At the MACE-MPA-0 (machine-learned potential) level, tetragonal strontium trisulfide in #113 (remark: without LO-TO splitting) shows a highest phonon wavenumber at q = 0 (without LO–TO splitting) of 426 cm^-1.
At the PBEsol+D3(BJ) level, triclinic C6 Ge2 Si3 Sn1 in #1 shows a calculated band gap of 0.26 eV.